SiO2(101) surface (α-cristobalite) bearing 4.9 OH/nm² as single silanols, reaction O-Sb(NMe2)2* + H2O → O-Sb(NMe2)(OH)* + HNMe2 (co-reactant's ligand exchange; following O-H* + Sb(NMe2)3 → O-Sb(NMe2)2* + HNMe2; the grafted Sb is bonded to one O of the surface), 1.63 nm² cell by r2SCAN+rVV10 (remark: this method missed its lab check on barriers; a higher saddle may lie on the way; the saddle covers only a later part of the step) → activation energy with respect to the adsorbed reactant 0.33 eV, TS energy vs. separated reactants -0.38 eV
bare wz-ZnO(10-10) surface, reaction AlMe3 → AlMe2* + Me* (dissociative adsorption), 1.34 nm² cell by HSE06-D3(BJ)//r2SCAN+rVV10 (remark: r2SCAN+rVV10 missed its lab check on barriers) → activation energy with respect to the adsorbed reactant 1.57 eV, TS energy vs. separated reactants -1.00 eV, reverse barrier 0.10 eV, Ea,overall (largest energy increase from any state to a later one) 1.57 eV
otherwise clean Ge(001)-2×1, reaction F* + H* → HF(g) (recombinative desorption) at neighbouring atoms of two dimers in one row (Ge-F and Ge-H), 2.56 nm² cell by rev-vdW-DF2//r2SCAN+rVV10 (remark: r2SCAN+rVV10 missed its lab check on barriers) → activation energy Ea 1.39 eV, reverse barrier from the adsorbed products 0.43 eV
H/Si0.5Ge0.5(100)-(2×1) at a coverage of one H on each dimer atom, etch step (*GeH)(*Si)2Si(OH) + H2O(g) + H2O(g) → (*GeH)(*Si)Si(OH)2 + *SiH + H2O(g) (H2O breaking the Si-Si back bond, with a second H2O as the proton's relay), at the Si that starts bonded to O at 1.66, Si at 2.35, Si at 2.36 and Ge at 2.47 Å, whose 2.36 Å bond breaks, 1.22 nm² cell by HSE06-D3(BJ)//r2SCAN+rVV10 with a ωB97M-V cluster correction (remark: r2SCAN+rVV10 missed its lab check on barriers; one random arrangement of the alloy) → reaction barrier measured from the adsorbed initial state 1.70 eV, ETS (relative to separated reactants) 0.82 eV, reverse barrier from the adsorbed products 1.72 eV
hydroxylated monoclinic HfO2(-111), with 2.3 terminal OH and 2.3 bridging OH per nm², reaction O-H* + O-Ga(OH)2* → (O)2Ga(OH)* + H2O (condensation; following O-H* + GaMe3 → O-GaMe2* + CH4 and then O-GaMe2* + H2O → O-GaMe(OH)* + CH4 and then O-GaMe(OH)* + H2O → O-Ga(OH)2* + CH4; the grafted Ga is bonded to one O and one OH of the surface), 1.31 nm² cell by HSE06-D3(BJ)//r2SCAN+rVV10 (remark: not checked against measurements) → activation energy Ea 1.35 eV, reverse barrier from the adsorbed products 0.28 eV, overall energy barrier including desorption (largest rise from any state to a later one) 2.12 eV
Si3N4 (amorphous, surface NH2: 4.3 nm⁻², surface NH: 4.3 nm⁻²), etch step (*N)3Si(NH2) + HF(g) + NH3(g) → (*N)2SiF(NH2) + *NH + NH3(g) (HF breaking the Si-N back bond, with NH3 as the proton's relay), at the Si that starts bonded to N at 1.73, N at 1.73, N at 1.79 and N at 1.79 Å, whose 1.79 Å bond breaks, 1.16 nm² cell by rev-vdW-DF2//r2SCAN+rVV10 (remark: r2SCAN+rVV10 missed its lab check on barriers; a higher saddle may lie on the way; a lower path may exist; its edge-sharing tetrahedra may be unusually reactive; one patch of a glass that a learned potential made; one site of one small amorphous model; other bonds change too; the saddle covers only a later part of the step; the surface is metastable, as it has a lower form) → reaction barrier measured from the adsorbed initial state 0.97 eV, ETS (relative to separated reactants) -0.45 eV, overall energy barrier (largest increase from any state to a subsequent one, including desorption) 1.09 eV
F-terminated Si(100)-(2×1), one F per dimer atom, etch step (*Si)2(*SiF)SiF + HF(g) → (*Si)2SiF2 + *SiHF (HF breaking the Si-Si dimer bond), 1.18 nm² cell by r2SCAN+rVV10 (remark: this method missed its lab check on barriers) → reaction barrier with respect to the adsorbed reactant 1.55 eV
2×2-reconstructed GaN(0001) surface with N adatoms and H coverage, reaction SiH2Cl2(g) + H* → SiH2Cl* + HCl(g) (exchange with a surface group; the molecule's Cl atom bonds to the surface group's H atom, and the rest of the molecule stays on the surface) at a surface N adatom, 1.05 nm² cell by RPBE//r2SCAN+rVV10 (remark: not checked against measurements; a higher saddle may lie on the way; the saddle covers only a later part of the step; the saddle may be that of another motion) → E_act, measured from the start of the reaction coordinate 2.14 eV, TS energy vs. separated reactants 0.59 eV, overall energy barrier including desorption (largest rise from any state to a later one) 2.14 eV
clean Co(0001), reaction AlMe2* → AlMe* + Me* (further dissociation; following AlMe3 → AlMe2* + Me*; the grafted Al is bonded to three Co of the surface), 0.84 nm² cell by r2SCAN+rVV10 (remark: not checked against measurements) → E_act, measured from the start of the reaction coordinate 0.09 eV, reverse barrier 0.51 eV
clean anatase TiO2 (101) slab, ligand transfer O* + MoF6 → O-MoF5* + F*, which hands F to a top Ti atom (originally bonded to 5 O), 1.55 nm² cell by HSE06-D3(BJ)//r2SCAN+rVV10 (remark: not checked against measurements; a barrierless path may exist; a lower path may exist) → reaction barrier with respect to the adsorbed reactant 0.23 eV, ETS relative to the separated reactants -0.37 eV, reverse barrier 1.89 eV, Ea,overall (largest rise from any state to a later one) 0.23 eV
clean (10-10) facet of AlN, etch step (*F)(*NH)AlF2 → the surface without it + AlF3(g) (AlF3 leaving; once the site has reacted with 3 HF), 0.93 nm² cell by HSE06-D3(BJ)//r2SCAN+rVV10 (remark: not checked against measurements; a higher saddle may lie on the way; it's only for a move to another site; the saddle may be that of another motion) → Ea from an intermediate 0.20 eV, reverse barrier from the adsorbed products 0.22 eV, overall energy barrier (largest increase from any state to a subsequent one, including desorption) 4.11 eV
otherwise H-terminated 3C-SiC(001)-(2×1) surface, reaction SiCl2(g) + CH3* → CH2(SiHCl2)* (insertion in a surface bond) at a surface Si atom, a neighbouring Si bears H, 1.52 nm² cell by ωB97M-V//r2SCAN+rVV10 (remark: not checked against measurements) → activation energy with respect to the adsorbed reactant 2.23 eV, TS energy vs. separated reactants 1.80 eV, reverse barrier 3.59 eV, Ea,overall (largest energy increase from any state to a later one) 2.23 eV
borophosphosilicate glass with three B and two P to 14 Si (modelled as Si28B6P4O75), reaction B-O + H2S → B-SH + H-O of one molecule with one B-O bond, at the bond with the lowest transition state found by r2SCAN+rVV10 (remark: barely checked against measurements; the glass is a bond-switching model; probably about 0.2 eV too low, to judge by coupled cluster on molecules; the attacked bond doesn't fully break; a higher saddle may lie on the way) → reaction barrier measured from the molecule's most stable state beside the bond 1.50 eV
H/Ge(001)-(2×1), reaction SnCl4(g) + H* → SnCl3* + HCl(g) (exchange with a surface group; the two bonds swap partners) at a surface Sn atom next to Ge, 2.56 nm² cell by RPBE//r2SCAN+rVV10 (remark: not checked against measurements) → activation energy with respect to the adsorbed reactant 0.98 eV, TS energy vs. separated reactants 1.44 eV, reverse barrier from the adsorbed products 1.51 eV, overall energy barrier including desorption (largest rise from any state to a later one) 1.44 eV
SnF4(001), ligand transfer F* + TiCl4 → Cl* + TiFCl3, which hands Cl to a top Sn atom (originally bonded to 6 F; already with 1 Cl in place of as many F), 1.65 nm² cell by ωB97M-V//r2SCAN+rVV10 (remark: r2SCAN+rVV10 missed its lab check on barriers; a lower path may exist; the saddle may be that of another motion) → reaction barrier with respect to the adsorbed reactant 0.71 eV, ETS relative to the separated reactants 0.29 eV, reverse barrier from the adsorbed products 0.08 eV
a-TiSi2O6, reaction Si-O + H2O → Si-OH + H-O of one molecule with one Si-O bond, at one 1.61 Å bond picked as typical, with the attacked Si bonded to 4 O, and the leaving O to 2 Si at an angle of 134° to the bond by r2SCAN+rVV10 (remark: barely checked against measurements; a learned potential made the glass; other bonds change too; probably about 0.2 eV too low, to judge by coupled cluster on molecules; the search is unsure in glasses with a metal; includes the molecule's move from another atom, where it may react more easily; the attacked bond doesn't fully break) → reaction barrier measured from the molecule's most stable state beside the bond 2.14 eV
clean rutile SnO2(110) surface, etch step CCl4(g) → CCl3 (near the surface, with no covalent bond to it) + Cl (on 1 Sn), where the CCl3 is held as a cation (CCl4 breaking its C-Cl bond), 1.29 nm² cell by rev-vdW-DF2//r2SCAN+rVV10 (remark: not checked against measurements; sensitive to the slab's thickness) → reaction barrier measured from the adsorbed initial state 0.38 eV, ETS (relative to separated reactants) -0.40 eV, overall activation barrier ΔE‡ (largest uphill difference between any state and a subsequent one) 0.40 eV
a-MgSiO3, reaction Si-O + HBr → Si-Br + H-O of one molecule with one Si-O bond, at one 1.64 Å bond picked for a low transition state, with the attacked Si bonded to 4 O, and the leaving O to 1 Si and 2 Mg at angles of 116° and 134° to the bond by r2SCAN on r2SCAN+rVV10 geometries (remark: barely checked against measurements; a learned potential made the glass; other bonds change too; probably about 0.2 eV too low, to judge by coupled cluster on molecules; the search is unsure in glasses with a metal; the highest of 2 saddles; includes the molecule's move from another atom, where it may react more easily; next to no barrier is left with zero-point energy; a higher saddle may lie on the way) → reaction barrier measured from the molecule's most stable state beside the bond 0.04 eV
a-As2Se3, reaction As-Se + HCl → As-Cl + H-Se of one molecule with one As-Se bond, at one 2.41 Å bond picked as typical, with the attacked As bonded to 3 Se, and the leaving Se to 2 As at an angle of 93° to the bond by r2SCAN+rVV10 (remark: barely checked against measurements; a learned potential made the glass; probably about 0.2 eV too low, to judge by coupled cluster on molecules; the highest of 2 saddles; next to no barrier is left with zero-point energy) → reaction barrier measured from the molecule's most stable state beside the bond 0.02 eV
amorphous AlOF, ligand transfer F* + In(CH3)3 → CH3* + InF(CH3)2, which hands CH3 to a top Al atom (originally bonded to 4 F and 2 O), 1.39 nm² cell by ωB97M-V//r2SCAN+rVV10 (remark: r2SCAN+rVV10 missed its lab check on barriers; a lower path may exist; no saddle was found; one site of one small amorphous model; the barrier may be largely the molecule's release from another site; the starting site has a lower form) → reaction barrier with respect to the adsorbed reactant 2.42 eV
fluorinated bixbyite In2O3(111), with 3.4 F per nm², ligand transfer F* + SiCl3(CH3) → Cl* + SiFCl2(CH3), which hands Cl to a top In atom (originally bonded to 3 O and 3 F), 1.78 nm² cell by HSE06-D3(BJ)//r2SCAN+rVV10 (remark: r2SCAN+rVV10 missed its lab check on barriers; the reagent may bind far more strongly at the surface's O) → reaction barrier with respect to the adsorbed reactant 0.77 eV, overall barrier including desorption (largest rise from any state to a later one) 0.77 eV
hydroxylated β-Ga2O3(010) with a terminal-OH coverage of 5.8 per nm² and a bridging-OH coverage of 5.8 per nm², reaction O-GaMe2* + H2O2 → O-GaMe(OMe)* + H2O (oxidant's insertion; following O-H* + GaMe3 → O-GaMe2* + CH4; the grafted Ga is bonded to one O and one OH of the surface), 1.37 nm² cell by ωB97M-V//r2SCAN+rVV10 (remark: not checked against measurements) → activation energy with respect to the adsorbed reactant 1.70 eV, TS energy vs. separated reactants 0.70 eV, reverse barrier from the adsorbed products 5.65 eV
a-GeSe2, reaction Ge-Se + H2S → Ge-SH + H-Se of one molecule with one Ge-Se bond, mean over 3 typical bonds by r2SCAN+rVV10 (remark: barely checked against measurements; a learned potential made the glass; probably about 0.2 eV too low, to judge by coupled cluster on molecules) → reaction barrier measured from the molecule's most stable state beside the bond 0.67 eV
H/In0.5Ga0.5P(001)-(2×2), reaction Zn(C2H5)2(g) + H* → ZnC2H5* + C2H6(g) (exchange with a surface group; the molecule's C atom bonds to the surface group's H atom, and the rest of the molecule stays on the surface) at a surface P atom, one H on each dimer, 1.28 nm² cell by HSE06-D3(BJ)//r2SCAN+rVV10 (remark: not checked against measurements; one random arrangement of the alloy) → ΔE‡ relative to the adsorbed reactants 0.76 eV, energy of the transition state with respect to the infinitely separated reactants -0.13 eV, reverse barrier from the adsorbed products 1.45 eV, overall energy barrier including desorption (largest rise from any state to a subsequent one) 0.76 eV
2×1 dimer-reconstructed diamond(100) surface, one H per dimer atom, etch step (*C)2(*CH)CH + H(g) → (*C)2CH2 + *CH• (H• breaking the C-C dimer bond), 1.01 nm² cell by ωB97M-V//r2SCAN+rVV10 with a CCSD(T) cluster correction (remark: this method missed its lab check on barriers; its electronic state is in doubt; semilocal DFT tends to lower or remove radicals' barriers) → reaction barrier with respect to the adsorbed reactant 1.68 eV, Ea,overall (largest rise from any state to a later one) 1.70 eV